{"formula": "NpIn2TlCl6", "sg": "C2/m, #12", "xc": "r2SCAN+rVV10", "NN Np–Cl separation [angstrom]": 2.72, "NN In–Cl separation [angstrom]": 3.09, "NN Tl–Cl separation [angstrom]": 3.11}
{"formula": "Zr2NiIr", "sg": "Pmn21", "xc": "r2SCAN", "NN Zr–Ni separation [angstrom]": 2.63, "NN Ni–Ir separation [angstrom]": 2.72, "NN Zr–Ir separation [angstrom]": 2.72}
{"formula": "CuPtY", "sg": "Cmcm, #63", "xc": "r2SCAN", "NN Pt–Cu separation [angstrom]": 2.67, "NN Y–Pt separation [angstrom]": 2.88}
{"formula": "Ti2MnCo", "sg": "Fm-3m", "xc": "r2SCAN", "NN Ti–Co separation [angstrom]": 2.56, "NN Ti–Mn separation [angstrom]": 2.56}